With HSE06-D3(BJ) on r2SCAN+rVV10 geometries, we obtain for one silicon atom on free-standing monolayer hexagonal BN with a B monovacancy whose 3 surrounding atoms are replaced by O (at its landing site) (remark: bonds of the sheet break open) a calculated gap between the filled and empty levels at Γ (in a periodic sheet of 71 atoms) of 3.01 eV. Calculations on free-standing monolayer h-BN with a single B vacancy whose 3 rim atoms are replaced by O (in a periodic sheet of 71 atoms) with r2SCAN+rVV10 yield a calculated gap between the filled and empty levels at Γ of 5.28 eV.